Q: What does PBEsol ΔSCF on r2SCAN+rVV10 geometries give for a C atom (in C5CrO5; bonded to O and Cr, and to 2 Ru of the surface) of reacted Cr(CO)6 (split into C5CrO5 (on Al and Ru) and CO (on Al and Ru)) on bare RuAl(110) (coverage 1.00 per nm²) (remark: not checked against measurements; other products may be lower)?
A: The core-level C 1s binding-energy shift (relative to C bonded to O and Cr in gaseous Cr(CO)6, after adding the adsorbate-free surface's work function) is -3.35 eV.